| compound | system | method | remark | ΔΦe, positive for increasing effective work function [eV] |
|---|---|---|---|---|
| O_N in the TiN(001)/a-HfO₂/TiN(001) stack with 5.2 excess O per nm² | within the electrode, d = 4.3 Å from interface 1, site with 6 Ti bonds, 8.6×10¹³ cm^-2 | GGA-PBEsol | one site in one model; only its sign was checked against measurements | -0.02 |